Ruddlesden-Popper Ba2HfO4, stress-free, space group I4/mmm, the ideal Ruddlesden-Popper cell's axes a ≤ b by r²SCAN+rVV10 (remark: this method missed its lab check) => polar soft-mode frequency ωSM along a 109 cm⁻¹, b-axis soft-mode frequency 109 cm⁻¹, soft-mode frequency along the c axis 143 cm⁻¹, a-axis soft-mode contribution normalized to the a-axis ionic dielectric constant 0.45, fractional soft-mode contribution to ε_ion along b 0.45, soft-mode fraction of the ionic dielectric constant along c 0.33
rutile cell of 8 TiO₂ formula units in which germanium replaces 1 of the titanium atoms, stress-free, space group C2/m, the ideal rutile cell's axes a ≤ b by LDA (remark: the same calculation in r2SCAN+rVV10 missed its lab check; undoped rutile TiO2 comes out much too soft) => polar soft-mode frequency ωSM along a 82 cm⁻¹, b-axis soft-mode frequency 82 cm⁻¹, soft-mode frequency along the c axis 110 cm⁻¹, a-axis soft-mode contribution normalized to the a-axis ionic dielectric constant 0.18, fractional soft-mode contribution to ε_ion along b 0.18, soft-mode fraction of the ionic dielectric constant along c 0.39
rutile cell of 8 TiO₂ formula units in which tin replaces 1 of the titanium atoms, (101) layer strained to match IrO₂ in plane, space group P1̄, indexed on the ideal rutile cell by LDA (remark: the same calculation in r2SCAN+rVV10 missed its lab check; for one orientation of the dopants; r2SCAN+rVV10 missed a lab check of how strain shifts anatase's soft mode; undoped rutile TiO2 comes out much too soft) => polar soft-mode frequency ωSM along a 45 cm⁻¹, b-axis soft-mode frequency 45 cm⁻¹, soft-mode frequency along the c axis 98 cm⁻¹, a-axis soft-mode contribution normalized to the a-axis ionic dielectric constant 0.66, fractional soft-mode contribution to ε_ion along b 0.50, soft-mode fraction of the ionic dielectric constant along c 0.44
perovskite SrTiO3 with 1 N for O and 1 F for O in 4 formula units, lowest arrangement found, stress-free, space group Pm, pseudocubic axes a ≤ b ≤ c by LDA (remark: the same calculation in r2SCAN+rVV10 missed its lab check; functionals give different space groups; the cell is polar, so this may be a frozen ferroelectric's response; omits the quantum motion that keeps real SrTiO3 non-polar) => polar soft-mode frequency ωSM along a 135 cm⁻¹, b-axis soft-mode frequency 164 cm⁻¹, soft-mode frequency along the c axis 93 cm⁻¹, a-axis soft-mode contribution normalized to the a-axis ionic dielectric constant 0.59, fractional soft-mode contribution to ε_ion along b 0.80, soft-mode fraction of the ionic dielectric constant along c 0.17
perovskite SrHfO3 with 1 Mg for Hf and 1 O vacancy in 8 formula units, lowest arrangement found, stress-free, space group P1, pseudocubic axes a ≤ b ≤ c by r²SCAN+rVV10 (remark: this method missed its lab check) => polar soft-mode frequency ωSM along a 198 cm⁻¹, b-axis soft-mode frequency 252 cm⁻¹, soft-mode frequency along the c axis 215 cm⁻¹, a-axis soft-mode contribution normalized to the a-axis ionic dielectric constant 0.12, fractional soft-mode contribution to ε_ion along b 0.15, soft-mode fraction of the ionic dielectric constant along c 0.13
Ruddlesden-Popper-type Ca₂TiO₄, Pbca film, -2% equibiaxial strain in the (001) film plane, a ≤ b in the ideal Ruddlesden-Popper cell setting by r²SCAN+rVV10 (remark: this method missed its lab check; r2SCAN+rVV10 missed a lab check of how strain shifts anatase's soft mode) => polar soft-mode frequency ωSM along a 104 cm⁻¹, b-axis soft-mode frequency 104 cm⁻¹, soft-mode frequency along the c axis 326 cm⁻¹, a-axis soft-mode contribution normalized to the a-axis ionic dielectric constant 0.36, fractional soft-mode contribution to ε_ion along b 0.36, soft-mode fraction of the ionic dielectric constant along c 0.37
rutile-phase TiO₂, (101) film strained 25% of the way to the lattice of MoO2, space group P1, the ideal rutile cell's axes by r²SCAN+rVV10 (remark: this method missed its lab check; its symmetry isn't settled; r2SCAN+rVV10 missed a lab check of how strain shifts anatase's soft mode; undoped rutile TiO2 comes out much too soft) => polar soft-mode frequency ωSM along a 91 cm⁻¹, b-axis soft-mode frequency 94 cm⁻¹, soft-mode frequency along the c axis 91 cm⁻¹, a-axis soft-mode contribution normalized to the a-axis ionic dielectric constant 0.33, fractional soft-mode contribution to ε_ion along b 0.16, soft-mode fraction of the ionic dielectric constant along c 0.48
perovskite SrTiO3 with 1 Al for Ti and 1 Ta for Ti in 4 formula units, lowest arrangement found, stress-free, space group P4/m, pseudocubic axes a ≤ b ≤ c by LDA (remark: the same calculation in r2SCAN+rVV10 missed its lab check; omits the quantum motion that keeps real SrTiO3 non-polar) => polar soft-mode frequency ωSM along a 132 cm⁻¹, b-axis soft-mode frequency 132 cm⁻¹, soft-mode frequency along the c axis 109 cm⁻¹, a-axis soft-mode contribution normalized to the a-axis ionic dielectric constant 0.14, fractional soft-mode contribution to ε_ion along b 0.14, soft-mode fraction of the ionic dielectric constant along c 0.77
Ca-substituted perovskite BaTiO₃ (5 Ca on Ba sites per 8 formula units), one SQS supercell at zero stress, Pmm2 symmetry, apc ≤ bpc ≤ cpc by LDA (remark: the same calculation in r2SCAN+rVV10 missed its lab check; the perovskite cell's tilts and polarity may come from its cation order; the cell is polar, so this may be a frozen ferroelectric's response) => polar soft-mode frequency ωSM along a 69 cm⁻¹, b-axis soft-mode frequency 68 cm⁻¹, soft-mode frequency along the c axis 174 cm⁻¹, a-axis soft-mode contribution normalized to the a-axis ionic dielectric constant 0.56, fractional soft-mode contribution to ε_ion along b 0.45, soft-mode fraction of the ionic dielectric constant along c 0.22
rutile TiO₂–GeO₂ with (001) superlattice ordering, alternating 7 and 1 cation layers, zero stress, space group C2/m, ideal rutile axes with a ≤ b by r²SCAN+rVV10 (remark: this method missed its lab check; undoped rutile TiO2 comes out much too soft) => polar soft-mode frequency ωSM along a 69 cm⁻¹, b-axis soft-mode frequency 69 cm⁻¹, soft-mode frequency along the c axis 102 cm⁻¹, a-axis soft-mode contribution normalized to the a-axis ionic dielectric constant 0.23, fractional soft-mode contribution to ε_ion along b 0.23, soft-mode fraction of the ionic dielectric constant along c 0.19
perovskite SrTiO3 with 1 Y for Ti and 1 F for O in 4 formula units, lowest arrangement found, stress-free, space group P1, pseudocubic axes a ≤ b ≤ c by LDA (remark: the same calculation in r2SCAN+rVV10 missed its lab check; the cell is polar, so this may be a frozen ferroelectric's response; omits the quantum motion that keeps real SrTiO3 non-polar) => polar soft-mode frequency ωSM along a 65 cm⁻¹, b-axis soft-mode frequency 240 cm⁻¹, soft-mode frequency along the c axis 263 cm⁻¹, a-axis soft-mode contribution normalized to the a-axis ionic dielectric constant 0.24, fractional soft-mode contribution to ε_ion along b 0.11, soft-mode fraction of the ionic dielectric constant along c 0.18
rutile-phase TiO₂, (101) layer strained to match RuO₂ in plane, space group P21/c, indexed on the ideal rutile cell by PBEsol (remark: the same calculation in r2SCAN+rVV10 missed its lab check; r2SCAN+rVV10 missed a lab check of how strain shifts anatase's soft mode; undoped rutile TiO2 comes out much too soft) => polar soft-mode frequency ωSM along a 83 cm⁻¹, b-axis soft-mode frequency 132 cm⁻¹, soft-mode frequency along the c axis 83 cm⁻¹, a-axis soft-mode contribution normalized to the a-axis ionic dielectric constant 0.68, fractional soft-mode contribution to ε_ion along b 0.90, soft-mode fraction of the ionic dielectric constant along c 0.67
Ruddlesden-Popper-type Sr₃Ti₂O₇ with 1 K and 1 Ta substituting for Sr and Ti, respectively, per 2 formula units, lowest arrangement found, stress-free, space group Amm2, the ideal Ruddlesden-Popper cell's axes a ≤ b by r²SCAN+rVV10 (remark: this method missed its lab check; the cell is polar, so this may be a frozen ferroelectric's response) => polar soft-mode frequency ωSM along a 112 cm⁻¹, b-axis soft-mode frequency 112 cm⁻¹, soft-mode frequency along the c axis 314 cm⁻¹, a-axis soft-mode contribution normalized to the a-axis ionic dielectric constant 0.17, fractional soft-mode contribution to ε_ion along b 0.17, soft-mode fraction of the ionic dielectric constant along c 0.29
anatase TiO2 with 2 Dy for Ti and 1 O vacancy in 16 formula units, lowest arrangement found, stress-free, space group Pm, the ideal anatase cell's axes a ≤ b by LDA (remark: the same calculation in r2SCAN+rVV10 missed its lab check; the anatase cell is probably only metastable; functionals disagree on whether it's polar; the cell is polar, so this may be a frozen ferroelectric's response) => polar soft-mode frequency ωSM along a 33 cm⁻¹, b-axis soft-mode frequency 107 cm⁻¹, soft-mode frequency along the c axis 359 cm⁻¹, a-axis soft-mode contribution normalized to the a-axis ionic dielectric constant 0.59, fractional soft-mode contribution to ε_ion along b 0.13, soft-mode fraction of the ionic dielectric constant along c 0.12
anatase TiO2 with 4 Sc for Ti and 4 Ta for Ti in 8 formula units, lowest arrangement found, stress-free, space group P2/c, the ideal anatase cell's axes a ≤ b by LDA (remark: the same calculation in r2SCAN+rVV10 missed its lab check) => polar soft-mode frequency ωSM along a 273 cm⁻¹, b-axis soft-mode frequency 273 cm⁻¹, soft-mode frequency along the c axis 395 cm⁻¹, a-axis soft-mode contribution normalized to the a-axis ionic dielectric constant 0.19, fractional soft-mode contribution to ε_ion along b 0.19, soft-mode fraction of the ionic dielectric constant along c 0.86
anatase TiO₂ co-doped with 1 In substituting for Ti and 1 interstitial H per 8 formula units, lowest-energy arrangement identified, unstressed, Cm, a ≤ b in the ideal anatase setting by LDA (remark: the same calculation in r2SCAN+rVV10 missed its lab check) => polar soft-mode frequency ωSM along a 112 cm⁻¹, b-axis soft-mode frequency 140 cm⁻¹, soft-mode frequency along the c axis 351 cm⁻¹, a-axis soft-mode contribution normalized to the a-axis ionic dielectric constant 0.11, fractional soft-mode contribution to ε_ion along b 0.17, soft-mode fraction of the ionic dielectric constant along c 0.10